Task: estimate the transition-state theory on HSE06-D3(BJ)//r2SCAN+rVV10 result for the reaction [C5H13O2Si]* + Mo(CO)6 → [C5H13O2Si]Mo(CO)5* + CO at a full inhibitor layer of trimethoxy(propyl)silane (bound by Si(nPr)(OMe)3 + H* → SiC5H13O2* + CH4O; 2.8 per nm²), less one molecule per cell, on a-SiO2 (4.1 OH/nm²) (10 Pa gas pressure, 1.45 nm² cell) (remark: not checked against measurements; one patch of a glass that a learned potential made; the slab has a lower form; with estimated vibrations).
Answer: log10(r_net / s⁻¹) per site at 150 °C, competing reactions neglected -12.9, log10(r_net / s⁻¹) per site at 250 °C, competing reactions neglected -10.6 and log10(r_net / s⁻¹) per site at 350 °C, competing reactions neglected -9.0